{"compound": "silver bismuth oxide (Ag2BiO3)", "space_group": "Pnn2", "method": "r2SCAN meta-GGA", "Ag 4d orbital occupancy per atom": 9.8, "normalized first moment of the occupied Ag 4d projected density of states about the VBM [eV]": -2.86, "Bi 6s orbital occupancy per atom": 1.4, "normalized first moment of the occupied Bi 6s projected density of states about the VBM [eV]": -9.13, "Bi 6p orbital occupancy per atom": 1.2, "normalized first moment of the occupied Bi 6p projected density of states about the VBM [eV]": -4.77}